First-principles data

With DFT-PBEsol, we obtain for a chromium-on-cobalt substitution (site 2 of 2) in Co₃Se₄O₁₀Cl₂ (space group C2/m, #12) (1-in-6 replacement) (remark: doubtful: the cell isn't fully relaxed) a total spin moment per cell of 17 μ_B and a max. atomic spin moment ms of 2.451 μ_B.

With vdW-DF3-opt1, we obtain for the TaZn₃ (0001) surface (space group P6₃/mmc, #194) (slab thickness = 11.1 Å) a work function Φ of 4.44 eV.

With r2SCAN+D3(BJ), we obtain for the alpha-UO₃ (10-10) surface (space group P-3m1, #164) (slab thickness = 9.8 Å) an electron affinity (EA) of 5.77 eV.

Calculations on a neutral interstitial boron atom in Zn₂Al₃ (space group P-3m1, #164) (35-atom simulation cell, Al-rich chemical potentials) with hybrid DFT (HSE06) (remark: doubtful: it includes the strain energy of another functional's geometry) yield an E_form of 0.62 eV.

With hybrid DFT (HSE06), we obtain for an arsenic-on-oxygen substitution in La₂OS₂ (space group Ibam, #72) (1-in-6 replacement) (remark: doubtful: it includes the strain energy of another functional's geometry) a ΔE_sub of 7.27 eV.

With DFT (r2SCAN), we obtain for Zr₂Ti₂VN₅ (space group I4mm, #107) a N(E) within ~0.4 eV of EF of 0.511 states/eV per atom.

With hybrid DFT (HSE06), we obtain for ZrHgS₂ (space group R-3m, #166) a calculated max. energy gap near EF of 0.226 eV and a calculated HOMO-LUMO energy gap ΔEHL of 0.226 eV.

Calculations on an indium-on-tin substitution in URuSn (space group P31m, #157) (1-in-9 replacement) with DFT-PBEsol yield a N(E) within ~0.4 eV of EF of 1.863 states/eV per atom, a DOS spin polarization near EF of 58.62 %, a total spin moment per cell of 11.9 μ_B and a max. atomic spin moment ms of 1.394 μ_B.